Relaxed structures from a DFT study of interstitial H near the interface of Si3N4 on Si(111)

They can include metastable forms and reference structures, such as a clean host or a free molecule. Learned potentials proposed many of the starting structures, and made any amorphous part.

A periodic cell (H51N166Si344, net moment 1 μB), relaxed in HSE06:
561
Lattice="11.5491 13.3358 0 -11.5491 13.3358 0 -0.9832 0.6514 26.3475" pbc="T T T"
Si -4.132 19.868 0.446
Si 1.619 3.403 0.491
Si -4.109 6.508 0.454
Si -0.397 6.702 0.46
Si 1.582 16.669 0.516
Si -0.407 20.018 0.469
Si 3.606 6.954 0.562
Si 1.782 10.22 0.641
Si 3.606 20.249 0.576
Si 1.782 23.518 0.65
Si -5.866 10.202 0.712
Si 5.714 10.224 0.718
Si -0.459 13.681 0.736
Si 11.236 13.662 0.733
Si -6.284 16.956 0.688
Si 5.294 16.952 0.722
Si -8.068 13.528 0.762
Si 3.632 13.479 0.835
Si -2.234 10.238 0.921
Si -2.216 23.578 0.927
Si -2.191 3.402 1.001
Si -2.242 16.756 0.999
Si -4.103 13.53 1.14
Si 1.648 5.703 1.182
Si 7.523 13.54 1.156
Si 1.638 18.993 1.175
Si -0.225 9.018 1.254
Si -0.225 22.332 1.259
Si -4.073 8.851 1.387
Si 7.487 8.86 1.394
Si 3.69 9.137 1.448
Si 1.559 12.477 1.389
Si -7.869 9.096 1.455
Si -9.972 12.399 1.49
Si -6.105 12.401 1.549
Si 3.503 15.707 1.535
Si -6.114 19.117 1.52
Si 5.454 19.111 1.538
Si -2.21 5.681 1.592
Si -8.06 15.727 1.562
Si -4.307 15.826 1.619
Si 7.279 15.827 1.619
Si -2.237 19.025 1.595
Si -0.212 2.426 1.718
Si 5.549 12.382 1.658
Si -0.27 15.76 1.73
Si -2.179 12.416 1.815
Si 9.456 12.43 1.803
Si 1.674 5.702 3.664
Si -0.222 9.024 3.708
Si 1.673 19.016 3.66
Si -0.217 22.349 3.716
Si -4.098 8.982 3.791
Si 7.459 8.983 3.799
Si 3.643 9.07 3.81
Si 1.635 12.409 3.797
Si 3.638 22.389 3.815
Si -2.19 5.722 3.931
Si -9.911 12.399 3.863
Si -6.067 12.411 3.89
Si -7.988 15.731 3.908
Si 3.569 15.706 3.891
Si -6.036 19.093 3.884
Si -2.197 19.056 3.932
Si 5.518 19.085 3.897
Si -0.235 2.39 4.027
Si 5.535 12.391 3.968
Si -0.253 15.719 4.034
Si -4.166 15.762 3.952
Si 7.4 15.76 3.954
Si -2.134 12.394 4.09
Si 9.443 12.393 4.086
Si 1.699 7.917 4.528
Si 1.699 21.233 4.532
Si 3.571 4.627 4.629
Si -2.143 7.958 4.62
Si -4.131 11.247 4.606
Si 7.462 11.234 4.645
Si -7.975 11.271 4.616
Si 3.572 11.288 4.604
Si 3.574 17.941 4.619
Si -2.14 21.288 4.626
Si -0.224 4.639 4.653
Si -6.021 7.958 4.68
Si 5.529 7.964 4.674
Si -0.203 11.225 4.659
Si -9.87 14.597 4.743
Si -6.064 14.626 4.712
Si 1.674 14.588 4.724
Si 5.501 14.625 4.722
Si -4.131 17.97 4.715
Si -0.231 17.967 4.652
Si 7.428 17.967 4.718
Si -0.202 24.544 4.689
Si -2.224 14.644 4.756
Si 9.345 14.643 4.753
Si 1.695 7.915 6.925
Si 1.696 21.241 6.928
Si -0.253 4.614 7.019
Si -2.168 7.946 6.984
Si -6.032 7.956 7.032
Si 5.517 7.961 7.027
Si -7.957 11.274 6.958
Si -4.14 11.277 6.978
Si -0.229 11.277 7.005
Si 3.586 11.281 6.95
Si 7.432 11.271 7.005
Si -7.96 17.941 7.017
Si -0.254 17.944 7.018
Si 3.59 17.929 7.011
Si -2.164 21.277 6.989
Si -0.226 24.605 7.028
Si -4.103 4.62 7.061
Si -9.868 14.611 7.088
Si -6.039 14.625 7.061
Si -2.215 14.62 7.101
Si 1.679 14.607 7.074
Si 5.516 14.628 7.068
Si 9.344 14.621 7.1
Si -4.107 17.957 7.058
Si 1.689 10.148 7.715
Si -2.191 10.182 7.705
Si -2.18 23.505 7.73
Si 1.696 23.474 7.72
Si 1.659 3.515 7.848
Si -4.108 6.845 7.795
Si -0.231 6.833 7.757
Si 3.606 6.814 7.798
Si -6.05 10.185 7.804
Si 5.499 10.191 7.797
Si -11.804 13.513 7.843
Si -7.938 13.471 7.8
Si -0.259 13.515 7.835
Si 3.611 13.474 7.798
Si 1.658 16.843 7.844
Si 3.607 20.139 7.796
Si -4.109 20.182 7.791
Si -0.229 20.16 7.761
Si -2.184 3.502 7.867
Si -4.144 13.488 7.868
Si 7.414 13.491 7.872
Si -2.188 16.836 7.865
Si -6.017 16.851 7.859
Si 5.535 16.851 7.866
Si -2.197 10.181 10.029
Si 1.686 10.18 10.038
Si -2.19 23.509 10.046
Si 1.693 23.509 10.043
Si -4.133 6.828 10.144
Si -0.232 6.82 10.105
Si -7.919 13.462 10.132
Si 3.63 13.465 10.133
Si -0.229 20.147 10.108
Si -4.132 20.165 10.139
Si -2.2 3.477 10.244
Si 1.647 3.521 10.225
Si 3.626 6.786 10.167
Si -6.054 10.185 10.166
Si 5.494 10.189 10.161
Si -11.8 13.549 10.213
Si -0.254 13.551 10.207
Si -5.981 16.846 10.245
Si -2.202 16.811 10.242
Si 1.647 16.849 10.224
Si 3.626 20.113 10.168
Si -4.151 13.481 10.261
Si 7.404 13.483 10.263
Si 5.569 16.846 10.252
Si -0.253 9.079 10.715
Si -0.245 22.405 10.718
Si 3.558 9.025 10.832
Si -4.099 9.066 10.836
Si -7.937 15.695 10.83
Si 3.613 15.695 10.841
Si -4.102 22.401 10.835
Si 3.562 22.353 10.837
Si -2.19 5.738 10.871
Si -9.852 12.39 10.877
Si -2.174 12.368 10.881
Si 1.693 12.395 10.874
Si 9.378 12.364 10.883
Si -2.191 19.072 10.869
Si 1.684 5.757 11.009
Si 1.687 19.083 11.013
Si -0.273 2.442 11.118
Si -6.076 12.36 11.114
Si 5.475 12.363 11.111
Si -0.276 15.775 11.121
Si -5.997 19.06 11.103
Si 5.55 19.058 11.112
Si -4.103 15.682 11.161
Si 7.45 15.684 11.166
Si -0.287 9.084 13.003
Si -0.28 22.407 13.002
Si 3.469 9.048 13.145
Si -7.944 15.693 13.126
Si 3.607 15.69 13.141
Si -2.197 5.804 13.192
Si -4.156 9.081 13.155
Si -2.172 12.345 13.204
Si 9.382 12.34 13.203
Si -9.877 12.448 13.213
Si 1.666 12.453 13.209
Si -2.195 19.133 13.188
Si -4.154 22.415 13.153
Si 3.472 22.373 13.15
Si 1.772 5.811 13.398
Si 1.775 19.13 13.404
Si 5.399 12.323 13.549
Si -5.95 19.071 13.548
Si -0.295 2.572 13.553
Si -6.153 12.32 13.55
Si -4.082 15.639 13.637
Si 7.472 15.64 13.642
Si -0.297 15.9 13.561
Si 5.591 19.066 13.559
Si -2.188 8.046 13.877
Si -0.203 11.258 13.89
Si -2.186 21.375 13.871
Si -0.196 24.582 13.881
Si -6.116 8.087 14
Si 5.43 8.091 13.99
Si -4.103 11.249 14.012
Si 7.449 11.247 14.01
Si -9.878 14.703 14.026
Si 1.673 14.7 14.036
Si 1.522 8.07 14.074
Si -7.903 17.822 14.079
Si 3.644 17.81 14.112
Si 1.526 21.388 14.072
Si -0.254 5.039 14.204
Si -8.159 11.113 14.173
Si 3.387 11.124 14.165
Si -0.256 18.362 14.204
Si -3.915 4.653 14.34
Si -2.019 14.398 14.298
Si 9.54 14.397 14.287
Si -6.229 14.554 14.334
Si 5.324 14.553 14.345
Si -3.91 17.983 14.336
H 7.631 11.049 15.48
H -3.919 11.055 15.482
N -1.878 8.224 15.595
N -6.162 8.694 15.621
N 5.379 8.699 15.61
N 0.144 11.232 15.627
N -1.872 21.545 15.588
N 0.156 24.547 15.617
N -9.586 14.792 15.732
N 1.968 14.773 15.742
N -8.007 17.222 15.682
N 3.531 17.206 15.716
N -0.55 5.88 15.813
N 1.03 8.441 15.793
N -8.546 10.438 15.811
N 2.999 10.459 15.805
N 9.857 13.575 15.842
H -4.434 15.459 15.801
H 7.124 15.471 15.8
N -0.547 19.195 15.816
N 1.034 21.754 15.79
N -1.713 13.586 15.861
N -3.463 4.807 16.034
H -2.188 9.116 15.964
N -3.444 18.117 16.029
H -2.177 22.438 15.961
N -6.763 14.578 16.061
N 4.793 14.572 16.075
H -5.401 8.361 16.206
H 6.137 8.365 16.2
Si -0.428 7.624 16.311
Si 1.327 10.117 16.318
Si -8.2 15.587 16.3
Si 3.347 15.566 16.328
Si -0.426 20.938 16.305
Si 1.33 23.427 16.313
H -10.009 14.126 16.38
H 1.53 14.114 16.388
Si -1.838 5.018 16.634
Si -7.246 9.558 16.63
Si 4.302 9.578 16.614
Si -1.826 18.331 16.645
Si -0.573 25.724 16.646
H -0.296 3.2 16.657
Si -0.592 12.401 16.665
H -0.28 16.511 16.691
N -1.271 3.401 16.838
N -4.376 15.562 16.812
N 7.179 15.577 16.81
N -1.249 16.722 16.887
Si -2.794 13.37 17.203
Si 8.783 13.362 17.188
N -4.514 13.005 17.273
N 7.061 13.012 17.257
Si -4.43 17.258 17.258
Si 7.112 17.269 17.265
Si -7.509 17.732 17.271
Si 4.029 17.707 17.309
Si -5.608 14.482 17.373
Si 5.96 14.489 17.377
H 3.235 7.638 17.507
H -3.361 7.897 17.54
N -5.902 17.932 17.5
N 5.635 17.925 17.523
H 3.231 20.948 17.518
H -3.359 21.215 17.528
H 2.019 5.455 17.646
H -8.033 12.401 17.577
H 3.525 12.424 17.557
N -1.868 25.238 17.648
N -6.33 10.554 17.684
N 5.232 10.572 17.659
N -1.889 11.913 17.666
N -10.89 13.039 17.72
N 0.644 13.061 17.733
H 1.998 18.732 17.705
N 3.664 8.517 17.784
N 3.668 21.822 17.794
N -8.287 16.221 17.879
N 3.255 16.185 17.917
N 2.954 5.543 18.023
N -0.704 8.169 18.045
N 0.998 10.415 18.02
Si -4.941 11.497 18.04
Si 6.632 11.5 18.017
N -0.701 21.476 18.035
N 0.997 23.716 18.014
N 2.937 18.837 18.07
N -1.977 5.824 18.151
H -11.246 13.861 18.2
H 0.301 13.888 18.212
N -1.979 19.143 18.157
Si -1.892 2.718 18.272
Si -1.895 16.046 18.311
Si -2.269 7.45 18.396
N -2.165 14.373 18.447
N 9.427 14.374 18.416
Si -2.271 20.769 18.389
N -3.701 10.356 18.532
N 7.868 10.355 18.512
N -8.332 12.134 18.508
N 3.232 12.159 18.491
N -3.361 3.613 18.64
N -3.367 16.947 18.642
Si -9.996 11.913 18.702
Si 1.566 11.951 18.705
H -1.49 5.38 18.919
H -1.496 18.705 18.932
Si 0.092 9.356 19.037
N -6.433 14.761 19.003
N 5.148 14.769 19.018
Si 0.098 22.651 19.03
H 0.168 3.536 19.12
Si -2.313 11.218 19.137
Si -2.284 24.539 19.12
Si -7.1 11.137 19.182
Si 4.467 11.159 19.155
H 0.134 16.85 19.221
Si -7.115 8.362 19.308
Si 4.446 8.392 19.289
N -0.578 2.919 19.407
N -5.42 8.102 19.382
Si -7.789 15.902 19.441
N -5.413 21.456 19.356
N -5.671 12.054 19.482
N 5.906 12.058 19.46
H -4.234 14.42 19.534
H 7.371 14.421 19.473
Si 3.755 15.867 19.486
N -0.605 16.212 19.48
Si 3.081 5.593 19.733
Si -4.206 9.248 19.679
Si -4.192 22.589 19.661
Si 3.085 18.884 19.778
Si -2.882 14.002 19.947
Si 8.714 14.001 19.922
H -9.902 15.06 19.901
N -3.069 7.781 19.996
N -1.201 10.171 20.003
H 1.614 15.124 19.985
N -3.071 21.111 19.985
N -1.191 23.47 19.992
N 3.713 7.139 20.139
Si 5.631 13.578 20.141
Si -3.747 4.169 20.176
Si -5.998 13.571 20.154
Si -3.762 17.516 20.17
N 3.703 20.443 20.16
N -4.929 5.406 20.308
N -7.425 9.796 20.27
N 4.139 9.824 20.253
N -2.973 12.327 20.31
N 8.631 12.322 20.29
N -7.492 17.51 20.26
N 4.078 17.473 20.294
N -4.939 18.76 20.292
N 1.189 22.302 20.348
N 1.193 9.024 20.351
N -10.051 11.935 20.434
N 1.54 11.995 20.441
N 1.532 6.13 20.523
Si -4.71 7.008 20.48
N -9.111 15.328 20.478
Si -4.721 20.36 20.463
N 2.433 15.301 20.561
N 1.542 19.392 20.592
Si 2.212 7.71 20.821
H -2.463 7.892 20.813
H -2.469 21.217 20.806
N -2.255 4.525 20.936
Si 2.201 20.991 20.851
Si -1.148 3.175 20.979
Si -1.206 16.464 21.049
N -2.272 17.85 20.951
N 9.21 15.161 21.127
N -4.345 9.931 21.215
N 7.222 9.934 21.197
N -7.203 12.936 21.247
N -2.418 15.14 21.175
N -4.806 16.573 21.19
N 6.788 16.557 21.234
Si 5.524 17.735 21.235
Si -6.052 17.759 21.21
N 4.429 12.981 21.261
Si 1.379 10.516 21.364
Si 1.369 23.79 21.363
N 6.691 13.945 21.503
N -5.017 13.985 21.547
Si -8.803 12.497 21.609
Si 2.817 12.537 21.613
Si -3.817 11.546 21.705
Si 7.782 11.543 21.688
N 0.347 3.932 21.776
Si -1.329 10.123 21.779
Si -1.319 23.408 21.769
Si 0.668 5.596 21.888
N 0.337 17.186 21.862
Si -7.781 9.636 22.038
Si 3.783 9.664 22.021
Si -3.999 15.3 21.952
Si 7.664 15.294 21.955
Si 0.682 18.857 21.967
N -5.041 20.705 22.129
N -5.008 7.354 22.151
Si -9.488 15.306 22.187
N -8.809 10.924 22.333
N 2.764 10.955 22.323
Si 2.029 15.274 22.297
N 2.737 8.279 22.369
N 2.721 21.586 22.39
Si -2.103 5.051 22.522
N -0.834 6.231 22.507
Si -4.938 8.977 22.549
N 0.159 10.465 22.507
Si 5.602 13.137 22.518
Si -2.132 18.373 22.538
Si -4.941 22.326 22.531
N 0.161 23.737 22.512
N -2.429 11.185 22.591
Si -6.086 13.126 22.551
N -0.825 19.507 22.556
N -2.397 24.483 22.58
N -9.152 13.681 22.74
N -1.929 22.011 22.746
N -1.927 8.723 22.759
N 2.496 13.677 22.808
N -6.363 18.315 22.868
N 5.206 18.316 22.879
N -5.03 11.893 22.992
N 6.589 11.874 22.986
H 2.606 5.507 23.093
N -6.466 9.545 23.067
N 5.091 9.578 23.057
N -10.949 15.28 23.185
N -8.236 16.033 23.238
H 2.618 18.804 23.17
N -3.475 5.518 23.323
N 1.687 5.905 23.271
N 0.522 15.154 23.259
N 3.319 16.039 23.321
N -3.502 18.886 23.316
N 1.698 19.203 23.337
N -1.567 3.656 23.421
Si -5.075 6.112 23.393
N -1.659 16.93 23.413
Si -5.11 19.467 23.377
Si 0.125 3.554 23.487
Si 0.038 16.773 23.541
Si -1.059 7.494 23.644
N -3.87 15.299 23.647
N 7.877 15.264 23.653
Si -1.063 20.798 23.659
Si 1.976 7.564 23.764
Si -2.635 9.947 23.786
Si 1.975 20.869 23.793
Si -2.631 23.244 23.771
N 5.137 13.976 23.897
N -6.633 13.89 23.987
Si -8.285 14.411 24.008
Si 3.493 14.414 23.979
Si -7.188 17.198 24.003
Si 4.417 17.2 24.029
N 0.43 8.23 24.121
N -4.252 9.549 24.076
Si -5.603 10.659 24.066
Si 5.973 10.67 24.063
N 0.425 21.528 24.148
N -4.249 22.868 24.067
Si 0.198 9.965 24.162
Si 0.192 23.264 24.175
Si 6.443 14.907 24.549
Si -2.383 2.7 24.592
Si -5.277 14.858 24.558
Si -2.595 16.065 24.586
N -1.362 10.208 24.899
Si -10.959 15.068 24.893
N -6.046 16.298 24.932
N 5.636 16.335 24.892
N -1.376 23.488 24.901
Si -3.176 5.714 25.003
H 3.902 7.992 24.961
H 2.156 10.91 25.018
H -9.525 11.182 24.96
Si 0.224 14.929 24.98
Si -3.234 19.093 25.001
H 3.889 21.365 24.983
N -1.852 6.89 25.126
N -4.846 19.842 25.134
N -1.882 20.226 25.138
N 0.653 3.507 25.161
N -4.799 6.457 25.156
N 2.959 7.681 25.166
H -6.612 12.247 25.216
H 4.987 12.285 25.231
H 2.166 13.157 25.168
N 0.531 16.716 25.212
N 2.969 20.989 25.185
H 3.382 5.622 25.309
N 1.174 10.827 25.252
H -1.408 11.134 25.305
H -5.351 16.959 25.277
H 6.282 17.023 25.272
H 3.44 18.947 25.333
N 1.131 24.154 25.265
H -1.417 24.417 25.298
N -1.178 1.494 25.358
N -6.487 11.248 25.379
N 5.1 11.284 25.381
N 2.688 13.991 25.432
N -9.401 14.328 25.373
N -1.536 14.856 25.363
N -7.694 18.067 25.381
N 3.913 18.054 25.411
N -2.988 4.052 25.603
H 7.687 13.34 25.619
H -3.871 13.395 25.599
N -3.109 17.436 25.594
H -3.403 11.284 25.834
H 8.158 11.276 25.836
N -4.554 14.095 25.85
N 7.108 14.131 25.871
